Simulation summary

Compound  Symmetry  System  Functional  Result
HgZnSe2  Pna21  -  hybrid DFT (HSE06)  lattice constant a 7.239 Å; lattice constant b 8.391 Å; lattice constant c 6.872 Å; density 6.745 g/cm³; mean distance to the nearest neighbour 2.519 Å; shortest distance between two atoms 2.468 Å
Bi3NbO7  C2221  -  DFT (r2SCAN)  lattice constant a 7.880 Å; lattice constant b 10.92 Å; lattice constant c 7.612 Å
hexagonal NiPo  #194  zinc at the nickel position, on 1 of 16 sublattice sites  DFT (r2SCAN)  lattice constant a 4.201 Å; lattice constant c 5.365 Å; mean distance from the doped site to its 8 nearest neighbours 2.806 Å; change in volume per atom 1.558 %
M'-YTaO₄  -  nitrogen at the oxygen position (3-fold site), with 12.5% nitrogen  DFT (r2SCAN)  lattice constant a 5.143 Å; lattice constant b 5.505 Å; lattice constant c 5.330 Å; mean distance from the doped site to its nearest neighbour 1.951 Å; change in volume per atom 1.654 %
cubic Be₃ZnTe₄  #215  antimony at the tellurium position, on 1 of 32 sublattice sites  DFT (r2SCAN)  lattice constant a 5.773 Å; mean distance from the doped site to its 4 nearest neighbours 2.456 Å; change in volume per atom -0.126 %
orthorhombic IrNiCu₂Al₄  #35  silver at the iridium position, on 1 of 4 sublattice sites  DFT (r2SCAN)  lattice constant a 5.223 Å; lattice constant b 7.726 Å; lattice constant c 5.198 Å; mean distance from the doped site to its 12 nearest neighbours 2.704 Å; change in volume per atom 1.308 %
monoclinic ScPd₆Ga₂  #12  -  DFT (r2SCAN)  lattice constant a 9.136 Å; lattice constant b 4.540 Å; lattice constant c 7.921 Å; density 9.915 g/cm³; mean distance to the nearest neighbour 2.545 Å; β of the conventional cell 123.0 °
orthorhombic InGa₆As₇  #44  tin at the arsenic position (site 4 of 4), on 1 of 14 sublattice sites  DFT (r2SCAN)  lattice constant a 4.022 Å; lattice constant b 28.60 Å; lattice constant c 5.825 Å; mean distance from the doped site to its 4 nearest neighbours 2.602 Å; change in volume per atom 1.834 %
spinel CdIn2O4  Fd-3m  Mg substituting for In, 25% Mg  DFT (r2SCAN)  lattice constant a 9.092 Å; mean distance from the doped site to its 6 nearest neighbours 2.120 Å; change in volume per atom -3.551 %
h-YInO₃  -  antimony at the indium position, on 1 of 6 sublattice sites  DFT (r2SCAN)  lattice constant a 6.319 Å; lattice constant c 12.32 Å; mean distance from the doped site to its 5 nearest neighbours 2.196 Å; change in volume per atom 1.127 %
orthorhombic Si₂CN₄  #41  nickel at the carbon position, with 12.5% nickel  hybrid DFT (HSE06)  lattice constant a 5.490 Å; lattice constant b 13.95 Å; lattice constant c 4.859 Å; mean distance from the doped site to its 2 nearest neighbours 1.582 Å; change in volume per atom 0.103 %
monoclinic SrOsO₃  #12  -  DFT (r2SCAN)  lattice constant a 12.92 Å; lattice constant b 5.749 Å; lattice constant c 4.234 Å; density 7.073 g/cm³; mean distance to the nearest neighbour 2.033 Å; β of the conventional cell 103.3 °